Calculated properties

crystal & case & theory & remark & result \\
\hline
HNMe2 adsorbed on hydroxylated monoclinic HfO2(001), with 7.6 bridging OH per nm² & coverage 0.95 per nm², intact & RPBE-D3//r2SCAN+rVV10 & not checked against measurements & E$_{slab}$+ads − E$_{slab}$ − E$_{ads}$,free -0.93 eV \\
Mo(NtBu)2(NMe2)2 adsorbed on β-Si3N4(0001) with 6.0 NH2 and 6.0 NH per nm² & coverage 0.67 per nm², intact & RPBE-D3//r2SCAN+rVV10 & not checked against measurements & E$_{slab}$+ads − E$_{slab}$ − E$_{ads}$,free -0.86 eV \\
Mg(EtCp)2 adsorbed on α-cristobalite SiO2(101) with 4.9 single silanols per nm² & coverage 0.61 per nm², intact & rev-vdW-DF2//r2SCAN+rVV10 & the same calculation in r2SCAN+rVV10 missed its lab check & E$_{slab}$+ads − E$_{slab}$ − E$_{ads}$,free -0.80 eV \\
trisilylamine adsorbed on amorphous Al2O3 with 7.2 F per nm² & coverage 0.90 per nm², intact & r2SCAN+rVV10 & not checked against measurements; one small patch, and a learned potential made the glass; the surface is metastable, as it has a lower form & E$_{slab}$+ads − E$_{slab}$ − E$_{ads}$,free -1.23 eV \\
H$_{2}$O/Ru(10-11) adsorption system & - & r2SCAN+rVV10//rev-vdW-DF2 & the same calculation in rev-vdW-DF2 missed its lab check & chemisorption or physisorption energy (negative if bound) -0.78 eV \\
CF$_{4}$ adsorbed on the clean Rh(111) surface & coverage 1.01 per nm², intact & vdW-DF2 & the same calculation in r2SCAN+rVV10 missed its lab check & E$_{slab}$+ads − E$_{slab}$ − E$_{ads}$,free -0.18 eV \\
NEt3 adsorbed on Si(100)-(2×1), with one H on each dimer atom & coverage 0.85 per nm², intact & RPBE-D3//r2SCAN+rVV10 & not checked against measurements & E$_{slab}$+ads − E$_{slab}$ − E$_{ads}$,free -0.38 eV \\
BH$_{3}$ on clean anatase TiO$_{2}$(101) & coverage 0.86 per nm², intact & ωB97M-V//r2SCAN+rVV10 & not checked against measurements; counts from the monomer, though the vapour can be largely dimers & E$_{slab}$+ads − E$_{slab}$ − E$_{ads}$,free -1.42 eV \\
BHBr$_{2}$/Mo(321) adsorption system & - & RPBE//rev-vdW-DF2 & the same calculation in rev-vdW-DF2 missed its lab check & chemisorption or physisorption energy (negative if bound) -1.84 eV; formation energy referenced to gas-phase HBr, BH$_{3}$ and H$_{2}$ -3.27 eV \\
CHCF/Ir(111) adsorption system & - & r2SCAN+rVV10//rev-vdW-DF2 & the same calculation in rev-vdW-DF2 missed its lab check & chemisorption or physisorption energy (negative if bound) -4.12 eV; formation energy referenced to gas-phase CH$_{4}$, HF and H$_{2}$ 2.30 eV \\
HF on the fluorinated rutile SnO$_{2}$(110) surface carrying 4.7 terminal and 4.7 bridging F atoms per nm² & coverage 0.78 per nm², intact & HSE06-D3//r2SCAN+rVV10 & not checked against measurements; depends on the slab's thickness & E$_{slab}$+ads − E$_{slab}$ − E$_{ads}$,free -0.37 eV \\